When the H-As pair (H_i–As_Si) in alpha-quartz silicon dioxide (net spin 0 μB at charge +2 and 1 μB at charge +1) is calculated with HISS (remark: it has rearranged away from the named sites; one charge is never the lowest (negative U); the pair isn't bound at some charges; one vibration describes it poorly; such values missed their lab check), the S (q = +2, from the q = +1 geometry) is 42, the effective mode energy in charge state +2, one-dimensional +2/+1 configuration coordinate is 86 meV, the S (q = +1, from the q = +2 geometry) is 35, the effective mode energy in charge state +1, one-dimensional +2/+1 configuration coordinate is 98 meV and the photoluminescence linewidth at 0 K for recombination of a conduction-band electron with the defect in charge state +2 is 0.53 eV.

When a native O interstitial in monoclinic hafnium dioxide (net spin 1 μB at charge +1 and 0 μB at charge 0) is calculated with DD-r2SCAN (remark: one vibration describes it poorly; from an extrapolated curve; such values missed their lab check), the S (q = +1, from the q = 0 geometry) is 49.

We ran HSE on a H interstitial in zircon-type hafnium orthosilicate (net spin 1 μB at charge 0 and 0 μB at charge -1) (remark: one charge is never the lowest (negative U); one vibration describes it poorly; such values missed their lab check) and found that its S (q = 0, from the q = -1 geometry) is 45, its effective mode energy in charge state 0, one-dimensional 0/-1 configuration coordinate is 40 meV, its S (q = -1, from the q = 0 geometry) is 49, its effective mode energy in charge state -1, one-dimensional 0/-1 configuration coordinate is 49 meV, its photoluminescence linewidth at 0 K for recombination of a conduction-band electron with the defect in charge state 0 is 0.82 eV and its FWHM at 0 K of the luminescence from hole capture by a centre of charge -1 is 0.65 eV.

We ran r²SCAN on a Pt dopant on a Hf site in ordered Hf0.5Zr0.5O2 [Pc] (net spin 1 μB at charge -3 and 0 μB at charge -4) (remark: it has rearranged away from the named sites; one charge is never the lowest (negative U); one vibration describes it poorly; such values missed their lab check) and found that its S (q = -3, from the q = -4 geometry) is 85, its effective mode energy in charge state -3, one-dimensional -3/-4 configuration coordinate is 13 meV, its S (q = -4, from the q = -3 geometry) is 67 and its effective mode energy in charge state -4, one-dimensional -3/-4 configuration coordinate is 18 meV.

We ran DD-r2SCAN on a Se dopant on a N site in beta-trisilicon tetranitride (on the N site with 3 Si neighbours at a mean 1.73 Å, net spin 0 μB at charge +1 and 1 μB at charge 0, in a metastable form at charge +1) (remark: one charge is never the lowest (negative U); one vibration describes it poorly; such values missed their lab check) and found that its S (q = +1, from the q = 0 geometry) is 60, its effective mode energy in charge state +1, one-dimensional +1/0 configuration coordinate is 41 meV, its effective mode energy in charge state 0, one-dimensional +1/0 configuration coordinate is 34 meV and its FWHM at 0 K of the luminescence from hole capture by a centre of charge 0 is 0.60 eV.

We ran DD-r2SCAN on a C interstitial in monoclinic gallia (net spin 0 μB at charge 0 and 1 μB at charge -1, in a metastable form at charge 0) (remark: a lower electronic state was found; one vibration describes it poorly; from an extrapolated curve; such values missed their lab check) and found that its S (q = -1, from the q = 0 geometry) is 80.

When the H-N pair (H_i–N_C) in 4H-carborundum (on the quasi-cubic site of C, net spin 0 μB at charge +2 and 1 μB at charge +1) is calculated with HISS (remark: it has rearranged away from the named sites; one charge is never the lowest (negative U); the pair isn't bound at some charges; one vibration describes it poorly; from an extrapolated curve; such values missed their lab check), the S (q = +1, from the q = +2 geometry) is 19.

When S on O's site in bixbyite In2O3 [Ia-3] (net spin 0 μB at charge +4 and 1 μB at charge +3, in a metastable form at charge +4) is calculated with DD-r2SCAN (remark: the same atoms are lower as another defect; one charge is never the lowest (negative U); one vibration describes it poorly; from an extrapolated curve; such values missed their lab check), the S (q = +4, from the q = +3 geometry) is 45 and the S (q = +3, from the q = +4 geometry) is 120.

We ran DD-r2SCAN on a C interstitial in alpha-aluminium oxide (net spin 1 μB at charge +1 and 0 μB at charge 0, in a metastable form at charge 0) (remark: one charge is never the lowest (negative U); one vibration describes it poorly; such values missed their lab check) and found that its S (q = +1, from the q = 0 geometry) is 26, its effective mode energy in charge state +1, one-dimensional +1/0 configuration coordinate is 90 meV, its S (q = 0, from the q = +1 geometry) is 45, its effective mode energy in charge state 0, one-dimensional +1/0 configuration coordinate is 68 meV and its FWHM at 0 K of the luminescence from hole capture by a centre of charge 0 is 0.58 eV.

When interstitial H in monoclinic ZrO2 [P21/c] (net spin 1 μB at charge 0 and 0 μB at charge -1, in a metastable form at charge 0) is calculated with HISS (remark: one charge is never the lowest (negative U); one vibration describes it poorly; such values missed their lab check), the S (q = 0, from the q = -1 geometry) is 42, the effective mode energy in charge state 0, one-dimensional 0/-1 configuration coordinate is 39 meV, the S (q = -1, from the q = 0 geometry) is 37, the effective mode energy in charge state -1, one-dimensional 0/-1 configuration coordinate is 52 meV and the photoluminescence linewidth at 0 K for recombination of a conduction-band electron with the defect in charge state 0 is 0.63 eV.

We ran DD-r2SCAN on the H-Au pair (H_i–Au_Si) in diamond cubic elemental silicon (net spin 2 μB at charge 0 and 1 μB at charge -1) (remark: the spin is unsure; one vibration describes it poorly; such values missed their lab check) and found that its S (q = 0, from the q = -1 geometry) is 7.7, its effective mode energy in charge state 0, one-dimensional 0/-1 configuration coordinate is 23 meV, its S (q = -1, from the q = 0 geometry) is 10, its effective mode energy in charge state -1, one-dimensional 0/-1 configuration coordinate is 16 meV, its photoluminescence linewidth at 0 K for recombination of a conduction-band electron with the defect in charge state 0 is 0.06 eV and its FWHM at 0 K of the luminescence from hole capture by a centre of charge -1 is 0.06 eV.

When Sn on Ga's site next to interstitial H in InGaZnO4 [P2/m] (with its cations ordered, net spin 1 μB at charge +1 and 0 μB at charge 0, in a metastable form at charge 0) is calculated with DD-r2SCAN (remark: one charge is never the lowest (negative U); the pair isn't bound at some charges; one vibration describes it poorly; from an extrapolated curve; such values missed their lab check), the S (q = 0, from the q = +1 geometry) is 41.